Calculated properties

compound & case & theory & remark & ³¹P Fermi contact hyperfine constant [MHz] & axial hyperfine parameter b of phosphorus-31 (with A∥ = a + 2b) [MHz] \\
\hline
zinc blende GaP & Sn$_{\mathrm{P}}$, charge 0, spin 1/2, about C1 symmetry, nucleus: P with 4 Ga at 2.35 to 2.37 Å, 3.84 Å from the atom with the most spin & DFT-HSE06 & the isotropic part lacks core polarization & 34.4 & 16.1 \\